First-principles data

* Sn monomer on Ru(101̄0): DFT-PBEsol distance to the nearest Ru atom (at its lowest site) 2.72 Å, height above the clean surface's outermost atom (at its lowest site) 1.72 Å, Bader charge (at its lowest site) 0.33 e, magnitude of its Hirshfeld spin moment (at its lowest site) 0.00 μB